First-principles data

formula; space group; case; method; remark; result; measured
AsMnS₃; -; 2D form; BLYP; not the ground state; work function 4.88 eV; -
NbS₄Ta; P2/m, no. 10; 2D form, 1L; PET-MAD-S 1.6 (machine-learned potential); doubtful: it includes the strain energy of another functional's geometry; formation enthalpy -1.18 eV per atom; -
2H-SnS2; P-3m1; sheet, 4 layers; DFT-LDA; -; electron affinity (EA) 5.44 eV; SnS2 (P-3m1): electron affinity = 4.16 eV (single crystal, 300 K, slight surface contamination, possible band bending, XPS and IPES)
H₂NiO₂; P3̄m1, no. 164; 2D form, 3-layer-thick film; rev-vdW-DF2; -; average electron effective mass 0.80 m_e; -